DFT results

| Compound | System | Theory | Remark | Adsorption energy (negative if bound) [eV] |
|---|---|---|---|---|
| HfCl4 adsorbed on amorphous SiO2 with 4.1 OH per nm² | coverage 0.69 per nm², intact | CCSD(T)-corrected RPA+rSE//r2SCAN+rVV10 | not checked against measurements; distant slab atoms move, so it may depend on the cell's size; one small patch, and a learned potential made the glass; the surface is metastable, as it has a lower form | -1.26 |